We ran PBEsol ΔSCF on r²SCAN geometries on Hg_Mg in magnesium oxide (charge 0, atom: Mg with 6 O at 1.98 to 2.12 Å, 4.3 Å from the defect) (remark: such values missed their lab check, which had only other elements; the frozen core may make Mg's shifts 10 to 20% too large) and found that its Mg 2p BE shift vs. pristine crystal is -0.23 eV.
When the band of the antisymmetric Hf-N stretch of N bonded to two C and Hf (mixed with the rock of CH3 bonded to N; symmetric N-C stretch of CH3 bonded to N; 2 modes per cell) at the reacting site after the step Si-H* + Hf(NMe2)4 → Si-Hf(NMe2)3* + HNMe2 on hydrogen-covered (100) face of Si0.5Ge0.5 (2×1 phase, one H bound to each dimer atom) (slab model with a cell area of 1.2 nm²) is calculated with r²SCAN+rVV10 (remark: not checked against measurements; one random arrangement of the alloy; the product may have lower forms), the out-of-plane IR intensity per cell is 0.1 km/mol.
When the ligand-exchange reaction SiH2(CH3)[N(CH3)2] + SiH4 → SiH3N(CH3)2 + SiH3CH3 in the gas phase is calculated with transition-state theory with Eckart tunneling on PW6B95-D3(BJ)//ωB97X-D3(BJ) (remark: not checked against measurements), the log10 of the high-pressure-limit rate constant (cm³ molecule⁻¹ s⁻¹) at 100 °C is -49.1, the log10 of the high-pressure-limit rate constant (cm³ molecule⁻¹ s⁻¹) at 200 °C is -41.7, the log10 of the high-pressure-limit rate constant (cm³ molecule⁻¹ s⁻¹) at 300 °C is -36.9 and the log10 of the high-pressure-limit rate constant (cm³ molecule⁻¹ s⁻¹) at 400 °C is -33.5.
When Sr on Hf's site next to a vacancy of O in HfZrO4 (Pc) (polar orthorhombic phase, Hf and Zr in alternate (001) planes, charge +1, spin 1/2, on the O site with 2 Hf and 1 Zr at a mean 2.11 Å, about C1 symmetry) is calculated with HSE06 (remark: this charge is never the stable one), the spin population summed over all Hf atoms is -0.01 electrons, the spin population summed over all O atoms is 1.03 electrons, the spin population summed over all Sr atoms is 0.01 electrons and the spin population summed over all Zr atoms is -0.02 electrons.
We ran HSE06-D3(BJ)//r²SCAN+rVV10 with a CCSD(T) cluster correction on the etch step (*O)3Si(OH) + HF(g) + HF(g) → (*O)2SiF(OH) + *OH + HF(g) (HF breaking the Si-O back bond, with a second HF as the proton's relay) on (10-10) face of α-quartz SiO2 carrying 7.6 vicinal silanol groups per nm² (lateral cell size: 1.31 nm²) (remark: r2SCAN+rVV10 missed its lab check on barriers) and found that its intrinsic activation barrier (referenced to the adsorbed reactants) is 2.12 eV, its E(TS) − E(separated reactants) is 1.07 eV and its reverse activation energy from an intermediate is 0.42 eV.
We ran ωB97X-D3(BJ) on the gas-phase ligand exchange Ti(CH3)Cl3 + SiH(CH3)3 → TiH(CH3)Cl2 + SiCl(CH3)3 and found that its ΔS_rxn at 298 K and 1 bar is 16.4 J/(mol K) and its zero-point energy correction to the reaction enthalpy is -6.3 kJ mol⁻¹.
We ran HSE06 + one-dimensional multiphonon theory on Cr_Si in sinoite (disilicon dinitride oxide) (M_tot = 3 μ_B at q = -1, M_tot = 4 μ_B at q = -2) (remark: depends on where the coupling is taken; such values missed their lab check badly, and real capture can be far faster) and found that its direct MPE electron capture cross section at 300 K (initial charge -1) is 3.5e-19 cm², its direct MPE electron capture cross section at 150 K (initial charge -1) is 2.7e-20 cm², its direct MPE electron capture cross section at 450 K (initial charge -1) is 1.3e-18 cm², its electron capture coefficient Cn at 300 K by direct multiphonon capture, initial charge state -1 is 6.1e-12 cm³/s and its Eσ for electron capture near 300 K, initial charge state q = -1 is 0.09 eV.
When an O atom (in O2; bonded to O, and to Si of the surface) of reacted O2 (split into O (on N) and O (on Si)) on amorphous Si3N4 with 4.3 F and 4.3 NH per nm² (coverage 0.86 per nm²) is calculated with r²SCAN on r²SCAN+rVV10 geometries (remark: one small patch, and a learned potential made the glass; the surface is metastable, as it has a lower form; other products may be lower), the atoms-in-molecules (AIM) charge on O in the ground state is -0.94 e.
When the reaction SiBr3* → SiBr2* + Br* on Si-terminated Mo5Si3(110) is calculated with rev-vdW-DF2 (remark: not checked against measurements), the reaction energy at infinite separation of the adsorbed species is -0.98 eV.
When an O atom (neighbours Ga at 1.82 Å (which has 4 O), Zn at 1.98 Å (4 O), Zn at 1.99 Å (4 O); 2.93 Å from the defect) at an O vacancy with one H 3.8 Å away (charge -1; as H on metal; the missing O was bonded to 1 In, 1 Ga and 2 Zn; the metals nearest to the vacant site are Zn at 1.6 Å, In at 1.6 Å, Zn at 2.1 Å, Zn at 2.4 Å and Ga at 2.9 Å) in amorphous phase of In-Ga-Zn-O with 1:1:4 cation stoichiometry is calculated with HSE06 ΔSCF on r²SCAN geometries (remark: not checked against measurements; a learned potential made the glass; it may ionize in a larger cell; metals trap two of the electrons, and in HSE06 such forms are almost never as stable as charge +1; without the cell's charged background, about 0.2 eV higher per unit of positive charge), the O 1s core-level binding energy shift relative to the O average in the defect-free film is 0.20 eV.
We ran HSE06 on F on O's site next to N on O's site in alpha-Al2O3 (R-3c) (charge +1, spin 1/2, about C1 symmetry, nucleus: O with 4 Al at 1.87 to 1.97 Å, 2.65 Å from the atom with the most spin) and found that its a_iso(¹⁷O) is -4.92 MHz, its ¹⁷O dipolar hyperfine coupling T (A∥ = a_iso + 2T) is -3.64 MHz, its nuclear quadrupole coupling constant of ¹⁷O is 2.48 MHz, its nuclear quadrupole coupling asymmetry η is 0.47, its net spin within the atom's Voronoi cell is 0.019 electrons and its Ns↑ − Ns↓ in the atom's PAW sphere is 0.001 electrons.
We ran HSE06 on r²SCAN geometries on the 28 In atoms in amorphous In-Ga-Zn oxide (In:Ga:Zn = 2:1:2) (defect-free, quenched sample 7) (remark: such values missed their lab check, which had only other elements; a learned potential made the glass) and found that its mean absolute C_Q(¹¹⁵In) (all sites) is 223 MHz, its mean abs(C_Q) of ¹¹⁵In (3 sites, In–O CN = 4) is 259 MHz, its mean abs(C_Q) of ¹¹⁵In (9 sites, In–O CN = 5) is 242 MHz and its mean abs(C_Q) of ¹¹⁵In (16 sites, In–O CN = 6) is 204 MHz.
We ran PBEsol on the band of the in-plane vibration of H bonded to three Mo (the higher in wavenumber of 2 such; one mode per cell) at the reacting site before the step NMe2* + H* → HNMe2 (earlier: HNMe2 dissociates at a bond to H) on bare Mo(110) (1.1 nm² cell) (remark: not checked against measurements) and found that its out-of-plane IR intensity per cell is 0.0 km/mol.
When the ligand transfer F* + AlCl(CH3)2 → Cl* + AlF(CH3)2, which hands Cl to a top Zr atom (originally bonded to 6 F) on beta-ZrF4 (-111) (in-plane supercell area: 1.80 nm2) is calculated with r²SCAN+rVV10, the Bader atomic charge of the reacting zirconium atom in the transition-state structure is 2.83 e, the Bader atomic charge of the reacting fluorine atom in the transition-state structure is -0.87 e, the Bader atomic charge of the reacting aluminum atom in the transition-state structure is 2.40 e and the Bader atomic charge of the reacting chlorine atom in the transition-state structure is -0.62 e.
We ran r²SCAN ΔSCF on r²SCAN+rVV10 geometries on a Cl atom (in Cl3Zr; bonded to Zr; one of 3 alike) of the adsorbed product of the step O-H* + ZrCl4 → O-ZrCl3* + HCl on Ge(100)-(2×1), with one OH and one H on each dimer, and every OH on the same side of the row (coverage 0.78 per nm²) (remark: its lab check passed, but had no case like this; the product may have lower forms) and found that its Cl 2p3/2 binding energy (referenced to the vacuum level of the adsorbate-free surface, calibrated to one measured line) is 202.87 eV.
When the polar orthorhombic Pca2_1 phase of HfO2 with 12.5% of its cations replaced by La plane by plane in adjacent planes normal to its a axis and 3.12% of its O sites vacant for charge compensation (Hf28La4O62 simulation cell under stress-free conditions, homogeneous 180° switching with the roles of the ferroelectric and spacer layers reversed) is calculated with LDA (remark: not checked against measurements), the ferroelectric switching energy barrier is 78.8 meV per formula unit, the energy of the switched state relative to the initial state, with the dopant sites unchanged is 52.5 meV per formula unit and the c-axis spontaneous polarization, half the polarization change on switching is 45.0 μC/cm².